DFT results

Compound & Space group & System & Functional & Remark & Result \\
\hline
CaAu2 & Imma, No. 74 & - & DFT-HSE06 & not checked against measurements & ballistic-limit conductance per cross-sectional area, current crossing the (001) plane 0.498 ×10¹⁵ S/m²; ballistic-limit conductance per cross-sectional area, current crossing the (100) plane 0.546 ×10¹⁵ S/m²; ballistic-limit conductance per cross-sectional area, current crossing the (010) plane 0.393 ×10¹⁵ S/m²; ballistic-limit conductance per cross-sectional area, current crossing the (110) plane 0.537 ×10¹⁵ S/m²; ballistic-limit conductance per cross-sectional area, current crossing the (101) plane 0.541 ×10¹⁵ S/m²; ballistic-limit conductance per cross-sectional area, current crossing the (011) plane 0.447 ×10¹⁵ S/m² \\
TiAlN2 & I41/amd, No. 141 & argon in an interstitial position, Ar replaces N and the displaced N goes off-lattice (lowest-energy site), neighbours 3 Al/5 N/3 Ti & DFT-r2SCAN & - & lowest of the three local vibrational mode energies of Ar (host atoms fixed) 33 meV; Ar LVM energy (middle of 3 modes, fixed host) 40 meV; vibrational quantum hν of Ar in a rigid host (stiffest of three modes) 43 meV \\
polar Pca2₁ ZrO2 containing Lu on 6.25% of cation sites together with compensating O-site vacancies on 1.56% of O sites & - & (111) film, 0% biaxial strain, Zr30Lu2O63 SQS cell, homogeneous polarization switching via the tetragonal phase & DFT-r2SCAN & not checked against measurements & energy barrier for polarization reversal 31.1 meV per formula unit; ΔE(reversed − initial), same dopant site occupancy 8.6 meV per formula unit; c-axis spontaneous polarization, half the polarization change on switching 47.1 μC/cm² \\
pyridine adsorbate on a bare Ag(111) slab & - & associative (non-dissociative) adsorption at 0.87 nm⁻² & vdW-DF2 & - & shortest bond from adsorbate N to surface Ag 2.55 Å \\
Ni2Al3 & P-3m1 & D513 structure, in shear on (0001) along [-12-10], other stresses relaxed & DFT-r2SCAN & the indices depend on the axes' setting, which may be turned 180° about c from the usual one & frequency of the softest non-translational phonon mode in a small supercell under 17.5% shear strain (negative values denote imaginary modes) 3.78 THz \\
F_O in amorphous In-Ga oxide (In:Ga = 1:5) & - & O site originally coordinated by two Ga (1.84, 1.87 Å) and one In (2.09 Å), Fermi level at the CBM, referenced to ½F2 and ½O2 & HISS & a learned potential made the glass; not checked against measurements; one site in one model; includes a lasting rearrangement of the glass & formation energy of the defect in the +1 charge state -0.55 eV \\
Be & P63/mmc & in tension along [2-1-10], other stresses relaxed & DFT-r2SCAN & - & E_strain at tensile strain ε = 13.8% 96.0 meV atom⁻¹; E_strain at tensile strain ε = 14.4% 102.3 meV atom⁻¹ \\
hydroxylated α-cristobalite SiO2(101) (single silanols, 4.9 OH/nm²) & - & band of the antisymmetric Si-O stretch of O bonded to two Si (one mode per cell) at the reacting site after the step O-H* + SiMe2(NMe2)2 → O-SiMe(NMe2)2* + CH4, 1.6 nm² supercell & r2SCAN+rVV10 & not checked against measurements; the product may have lower forms & IR intensity per cell from the dynamic dipole normal to the surface 240 km/mol \\